Calculated properties

Q: What does DFT-HSE06 give for K2CaCeF8 in I-4m2?
A: The calculated band gap is 4.7 eV.

Q: What does DFT-r2SCAN give for YFe$_2$Co in R-3m?
A: The calculated band gap is 0.0 eV.

Task: estimate the DFT-HSE06 result for CsH$_2$F$_3$ in P2$_1$2$_1$2$_1$.
Answer: calculated band gap 9.3 eV

Q: What does DFT-HSE06 give for Ni$_2$VS$_3$ in P2$_1$/m?
A: The calculated band gap is 0.0 eV.